Q: What does DFT-r2SCAN give for h-BN in P63/mmc?
A: The electron band mass is 0.55 m₀.